First-principles data

compound & space group & method & modulus of rigidity [GPa] & modulus of elasticity [GPa] \\
\hline
TiTaRe2 & P4/mmm & r²SCAN & 127 & 330 \\